DFT results

Crystal	Symmetry	Case	Method	Computed energy band gap [eV]	observed
Hf₂ZrGa₃	Cmmm, No. 65	under biaxial strain of +1.5% in the (001) plane	hybrid DFT (HSE06)	0.00	-
Pt₃Si	Pm3̄m, No. 221	-	PBEsol+SOC	0.00	-
AlN	R3m, No. 160	uniaxial [0001] strain of +0.8%	PBEsol+D3(BJ)	3.74	unstrained AlN (wurtzite, P63mc): band gap 6.2 eV (298 K)
NaLaS₂	R3̄m, No. 166	-	DFT-PBEsol	2.46	-
PdCu₄	I4/m, No. 87	uniaxial [001] strain of +2.25%	hybrid DFT (HSE06)	0.00	-
CsAuS	Cmcm, No. 63	-	r2SCAN0	3.67	-
BaAuSeF	P4/nmm, No. 129	-	SG4	0.45	-
NiCoSi₂	P2₁, No. 4	-	optB88-vdW	0.00	-
Sr₄SbBr₅	C2/m, No. 12	-	hybrid DFT (HSE06)	2.20	-
Hf₂ZnN	R3̄m, No. 166	under biaxial strain of -2.4% in the (0001) plane	hybrid DFT (HSE06)	0.00	-
H3S2	P1	-	r2SCAN50	8.02	-
Ag₃Tl₃Te₄Se₂	C2/m, No. 12	-	hybrid DFT (HSE06)	0.00	-